* a single Mo adatom on one layer of pseudomorphic Pd on Ru(0001): transition-state theory on r2SCAN+rVV10 (remark: not checked against measurements; functionals disagree on its spin; the added element's arrangement is assumed; only a scale, as the barrier is under 3 kT) hopping rate per path in the easiest direction at 25 °C 1.2e+11 s⁻¹, hopping rate per path in the easiest direction at 100 °C 1.9e+11 s⁻¹, hopping rate per path in the easiest direction at 250 °C 3.3e+11 s⁻¹, hopping rate per path in the easiest direction at 400 °C 4.4e+11 s⁻¹
* single Ru adatom on Cu(111) with Pb in a quarter of its top layer: transition-state theory on PBEsol with r2SCAN+rVV10's prefactor (remark: not checked against measurements; the adatom is metastable, as it's lower once it enters or rearranges the surface; functionals disagree on its spin; the added element's arrangement is assumed) hopping rate per path in the easiest direction at 25 °C 0.0035 s⁻¹, hopping rate per path in the easiest direction at 100 °C 3.4 s⁻¹, hopping rate per path in the easiest direction at 250 °C 8800 s⁻¹, hopping rate per path in the easiest direction at 400 °C 690000 s⁻¹
* single Ru adatom on one pseudomorphic layer of Nb grown on W(110): transition-state theory on r2SCAN+rVV10 (remark: not checked against measurements; the added element's arrangement is assumed) hopping rate per path in the easiest direction at 25 °C 130 s⁻¹, hopping rate per path in the easiest direction at 100 °C 14000 s⁻¹, hopping rate per path in the easiest direction at 250 °C 3e+06 s⁻¹, hopping rate per path in the easiest direction at 400 °C 5.9e+07 s⁻¹
* single Ru adatom on Co(0001) with Zn in a quarter of its top layer: transition-state theory on RPBE (remark: not checked against measurements; the added element's arrangement is assumed) hopping rate per path in the easiest direction at 25 °C 0.0084 s⁻¹, hopping rate per path in the easiest direction at 100 °C 6.4 s⁻¹, hopping rate per path in the easiest direction at 250 °C 13000 s⁻¹, hopping rate per path in the easiest direction at 400 °C 840000 s⁻¹